HfNi2Si2 [I4/mmm] | SG4 | N(E) within ~0.4 eV of EF: 0.549 states/eV per atom
tetragonal Al5RuW2 [P4/mmm], substitutional Sn on the Al site (next to 8 Al and 4 W), 1/20 substitution | DFT-LDA | N(E) within ~0.4 eV of EF: 0.650 states/eV per atom
Si7C5Ge2 [I-4m2] | r²SCAN+rVV10 | N(E) within ~0.4 eV of EF: 0.166 states/eV per atom
orthorhombic ordered Hf2.5Zr0.5AlC [Amm2] | r²SCAN+SOC | N(E) within ~0.4 eV of EF: 0.528 states/eV per atom
orthorhombic Zn2Au5PdCa8 [Fmm2] | GGA-PBEsol | N(E) within ~0.4 eV of EF: 0.548 states/eV per atom | energy of mixing ΔE_mix (reference states: Ca4Au3Zn and Ca4Pd3Zn, both in space group Pmm2): -0.193 meV/atom
fluorite-type PtAl2 [Fm-3m] | SCAN | N(E) within ~0.4 eV of EF: 0.372 states/eV per atom
trigonal Zr2HfSe3Te3 [P3m1] | HSE06+D3(BJ) | N(E) within ~0.4 eV of EF: 0.131 states/eV per atom
trigonal Mo2TiSi2C5 [P3m1] | OFR2 | N(E) within ~0.4 eV of EF: 0.505 states/eV per atom
hexagonal SnPtPd [P-62m], substitutional Al on the Sn site (next to 6 Pd and 3 Pt), 1/9 substitution | HSE12s | N(E) within ~0.4 eV of EF: 0.209 states/eV per atom
orthorhombic Ir3MoTi2Si3 [Amm2] | GGA-PBEsol | N(E) within ~0.4 eV of EF: 0.732 states/eV per atom
monoclinic Ni3ZrGe2Si2 [Pm], neutral Si vacancy (10-fold site), simulation box of 32 atoms | DFT-LDA (remark: doubtful: a label or description may not fit the structure that was computed) | N(E) within ~0.4 eV of EF: 0.494 states/eV per atom
tetragonal Al4TaTi3 [P4/mmm] | GGA-PBEsol | N(E) within ~0.4 eV of EF: 0.784 states/eV per atom
tetragonal CuFr2F5 [P4/mmm], substitutional O on the F site (5-fold site), 20% O-doped | GGA-PBEsol (remark: doubtful: it relaxed to a cell whose proportions differ from the given one's by over 8%) | N(E) within ~0.4 eV of EF: 0.525 states/eV per atom | spin polarization near the Fermi level: -50.14 % | net spin magnetic moment per cell: 1 μB | largest on-site spin moment: 0.478 μB
ZrMoSi4C6 [Pmm2], neutral Si vacancy (site 2 of 4), 48-atom cell | r²SCAN | N(E) within ~0.4 eV of EF: 0.234 states/eV per atom
orthorhombic Zr8C5N [Immm] | GGA-PBEsol | N(E) within ~0.4 eV of EF: 0.373 states/eV per atom | energy of mixing ΔE_mix (reference states: Zr4N3 and Zr4C3, both in space group Cmmm): -11.66 meV/atom
Rh4CuAl3 [Pmmm], neutral Cu-on-Rh antisite (next to 4 Al and 4 Cu), 32-atom cell | r²SCAN | N(E) within ~0.4 eV of EF: 0.320 states/eV per atom